DFT results

| formula | system | method | remark | activation energy from the adsorbed state [eV] | TS energy relative to separated reactants [eV] | E_TS − E_products(ads) [eV] | effective barrier including desorption, defined as the largest rise from any state to a later state [eV] |
|---|---|---|---|---|---|---|---|
| Si(111) with one H on each top Si atom | etch step (*Si)SiF3 + H2O(g) → *SiH + SiF3(OH)(g) (H2O breaking the last Si-Si back bond), 1.15 nm² surface cell | HSE06-D3(BJ)//r2SCAN+rVV10 | r2SCAN+rVV10 missed its lab check on barriers | 1.59 | 1.41 | 2.35 | 1.59 |